RPBE gives the (11-20) surface of In3P2As (P3m1) (8.4 Å thick film) an electron affinity (EA) of 3.81 eV.

r²SCAN+D3(BJ) gives a sheet of WMoS4 (Pmmn) (1 layer) an electron affinity (EA) of 4.17 eV.

HSE06 predicts that the (11-20) surface of ScTlS2 (P63/mmc) (9.3 Å thick film) has an electron affinity (EA) of 2.57 eV.

PBE predicts that the (100) surface of In3AsSb2 (I-4m2) (6.9 Å film) has an electron affinity (EA) of 4.31 eV.

PBE gives the (110) surface of InBi (F-43m) (4.8 Å film) an electron affinity (EA) of 3.68 eV.

PBE gives the (11-20) surface of 2H-Si (slab thickness 3.8 Å, H-passivated) an electron affinity (EA) of 2.58 eV.

r²SCAN+rVV10 gives the (001) surface of AlN (Fm-3m) (18.2 Å film) an electron affinity (EA) of 1.11 eV. As measured, AlN (P63mc) has an electron affinity of 1.9 eV.

r²SCAN+D3(BJ) predicts that the (11-20) surface of LiCuClBr (P3m1) (11.6 Å film) has an electron affinity (EA) of 2.82 eV.

HSE06 gives the (001) surface of RuPdSi2 (P21) (4.7 Å thick film) an electron affinity (EA) of 4.55 eV.

PBEsol gives the (100) surface of ordered PbS0.5Se0.5 (Pmn21) (4.3 Å thick film) an electron affinity (EA) of 3.27 eV.

HSE06@PBE predicts that the (100) surface of stishovite (SiO2) (6.3 Å thick film) has an electron affinity (EA) of 3.38 eV. Experiment gives SiO2 (phase not stated) an electron affinity of 0.9 eV.

LDA predicts that a 2D sheet of 3R-MoS2 (R3m) (number of layers: 2) (remark: doubtful) has an electron affinity (EA) of 4.36 eV. In experiments on MoS2 (P63/mmc), the electron affinity is 4 eV.